First-principles data

r²SCAN run on P₃Tc (P2₁/m, No. 11) finished: V/N = 14.9 Å3/atom